Computed values

compound	symmetry	method	result
PdTl	P6/mmm	r²SCAN	smallest principal value of the phonon-limited resistivity tensor at room temperature 8.22 μΩ·cm; ratio of the largest to the smallest principal resistivity 5.52; electrical resistivity due to phonon scattering at 77 K, calculated with Ziman's formula and the r2SCAN functional 3.97 μΩ·cm; r2SCAN phonon-limited TCR at room temperature 0.341 % per K; r2SCAN Drude scattering time τ at room temperature 9.7 fs; r2SCAN plasma frequency 5.27 eV
zirconium diselenide (ZrSe2)	Fd-3m	r²SCAN	net magnetic moment μ 0.00 μB per atom
mercury tungstate (HgWO4)	P2/c	r²SCAN	net magnetic moment μ 0.00 μB per atom
mercuric bromide (HgBr2)	P-3m1	r²SCAN+rVV10	net magnetic moment μ 0.00 μB per atom